Calculated properties

HSE06 hybrid DFT predicts that CaHfN2 in P63/mmc, no. 194 has a volume per atom of 13.0 Å3/atom. r2SCAN meta-GGA gives Co9Pd in Amm2, no. 38 a heat of formation of 0.05 eV atom⁻¹. r2SCAN meta-GGA gives Sr2Pb in Pnma, no. 62 a ρ_calc of 5.41 g/cm3, an energy above the convex hull of competing phases of -89 meV atom⁻¹ and a cohesive energy of the solid of 2.85 eV atom⁻¹. r2SCAN meta-GGA gives BiCrO3 in Pnma, no. 62 a magnetic moment per atom of 0.00 μ_B/atom. In experiments on BiCrO3 (C2/c), the saturation moment per atom is 0.01 μB (in a saturating field, approximate weak net moment of antiferromagnet, below 120 K). r2SCAN meta-GGA gives RbNiFeCl6 in P312, no. 149 a highest magnetic moment on any atom of 3.99 μB, a μ_0M_s of 0.33 T and an energy change from FM to the most stable non-FM ordering of 0.0 meV per magnetic atom. r2SCAN+U predicts that Ni2P2O7 in P-31m, no. 162 has a heat of formation of -2.07 eV atom⁻¹. r2SCAN+rVV10 predicts that LaNiO3 in C2/m, no. 12 has a heat of formation of -2.17 eV atom⁻¹. HSE06 hybrid DFT gives Cs2AgCl4 in P21/m, no. 11 a theoretical minimum direct band gap of 1.60 eV, a ρ_calc of 3.16 g/cm3 and an energy above the convex hull of competing phases of 84 meV atom⁻¹. r2SCAN meta-GGA predicts that CaLaZn2 in Fm-3m has a ρ_calc of 5.06 g/cm3, an energy above the convex hull of competing phases of -22 meV atom⁻¹, a cohesive energy of the solid of 2.56 eV atom⁻¹ and a total density of states (TDOS) at E_F of 0.75 per eV per atom. GGA-PBE gives LiPd7 in Fm-3m a volume per atom of 15.0 Å3/atom. r2SCAN meta-GGA predicts that siderite (FeCO3) has a theoretical minimum direct band gap of 1.12 eV. r2SCAN+U gives Fe2O3(OH) in C2/m, no. 12 a highest magnetic moment on any atom of 3.91 μB, a μ_0M_s of 0.00 T, an absolute spin polarisation at the Fermi level of 100 % and an energy change from FM to the most stable non-FM ordering of -71 meV per magnetic atom. optB86b-vdW predicts that SnP2Se6 in R3, no. 146 has a magnetic moment per atom of 0.00 μ_B/atom. r2SCAN+rVV10 predicts that VP2S6 in Fdd2 has a heat of formation of -0.47 eV atom⁻¹. r2SCAN+U gives Ni9Fe4O15 in P3, no. 143 a theoretical minimum direct band gap of 2.08 eV. r2SCAN+rVV10 predicts that NaPdF6 in R-3 has a volume per atom of 13.0 Å3/atom. r2SCAN meta-GGA gives hexagonal YPdAl in P-62m a magnetic moment per atom of 0.00 μ_B/atom. GGA-PBE predicts that Ba3VTe4Br in I4/mcm, no. 140 has a highest magnetic moment on any atom of 1.77 μB, a μ_0M_s of 0.07 T, an absolute spin polarisation at the Fermi level of 100 % and an energy change from FM to the most stable non-FM ordering of 1.3 meV per magnetic atom. r2SCAN meta-GGA predicts that LaNi3B in Imma, no. 74 has a shear modulus G of 51 GPa and a Young's modulus E of 135 GPa. r2SCAN+rVV10 gives SrBiSe2F in P4/nmm, no. 129 a ρ_calc of 6.32 g/cm3, an energy above the convex hull of competing phases of 7 meV atom⁻¹ and a cohesive energy of the solid of 4.13 eV atom⁻¹. r2SCAN+rVV10 gives MgSn(OH)6 in R3, no. 146 a ρ_calc of 3.52 g/cm3 and a cohesive energy of the solid of 4.15 eV atom⁻¹. Experiment gives MgSn(OH)6 (schoenfliesite, Pn-3) a density of 3.483 g/cm³ (X-ray density). r2SCAN+rVV10 predicts that CrTiO3 in R3c, no. 161 has a ρ_calc of 4.83 g/cm3 and a cohesive energy of the solid of 6.23 eV atom⁻¹. r2SCAN meta-GGA predicts that LiCa2AlGe2 in Pmc21, no. 26 has a ρ_calc of 3.38 g/cm3, an energy above the convex hull of competing phases of -67 meV atom⁻¹, a cohesive energy of the solid of 3.51 eV atom⁻¹ and a total density of states (TDOS) at E_F of 0.05 per eV per atom. GGA-PBE predicts that Y2SeS in R-3m, no. 166 has a ρ_calc of 5.30 g/cm3, an energy above the convex hull of competing phases of -16 meV atom⁻¹, a cohesive energy of the solid of 5.43 eV atom⁻¹ and a total density of states (TDOS) at E_F of 0.36 per eV per atom.